Ag3Sn in Pm-3m, Cd substituting for Ag, 1 in 24 by hybrid DFT (HSE06) => ΔE_sub -0.06 eV
LaAu2ZnGa in No. 119, Ag-on-Au substitution (Ag_Au), site fraction 1/10 by DFT (r2SCAN) => ΔE_sub 0.93 eV
Ca2PdCuP2 in No. 187, Pt-on-Pd substitution (Pt_Pd), site fraction 1/4 by PET-OMat-S (machine-learned potential) => ΔE_sub -0.33 eV
1T-zirconium ditelluride in No. 164, Lu-on-Zr substitution (Lu_Zr), site fraction 1/9 by HSE06+D3(BJ) (remark: doubtful: it includes the strain energy of another functional's geometry) => ΔE_sub -0.42 eV
Ca6S5 in C2/m, N substituting for S (site 3 of 3), 1 in 15 by DFT (r2SCAN) => ΔE_sub 2.98 eV
Tl2ZrS3 in No. 11, Ti-on-Zr substitution (Ti_Zr), site fraction 1/4 by r2SCAN+rVV10+SOC => ΔE_sub 1.12 eV
Ga3Al5N4P4 in No. 6, Hg-on-Ga substitution (Hg_Ga) (next to 3 N and 1 P), site fraction 1/6 by optB88-vdW => ΔE_sub 1.91 eV
CdZnGeO4 in No. 24, Si-on-Ge substitution (Si_Ge), site fraction 1/4 by hybrid DFT (HSE06) (remark: doubtful: it includes the strain energy of another functional's geometry) => ΔE_sub -3.47 eV
VW in No. 221, Zr-on-vanadium substitution (Zr_V), site fraction 1/16 by PET-OMat-S (machine-learned potential) => ΔE_sub 1.39 eV
vanadium(III) sulfide (V2S3) in No. 2, Br-on-S substitution (Br_S) (site 2 of 3), site fraction 1/18 by SevenNet-l3i5 (machine-learned potential) (remark: doubtful) => ΔE_sub 0.50 eV
K2MgCl2I2 in No. 139, S-on-Cl substitution (S_Cl), site fraction 1/10 by DFT-LDA (remark: doubtful: it includes the strain energy of another functional's geometry) => ΔE_sub 2.99 eV
BaCaLa2Rh in No. 10, Cd-on-Ca substitution (Cd_Ca), site fraction 1/6 by DFT (PBEsol) => ΔE_sub -0.29 eV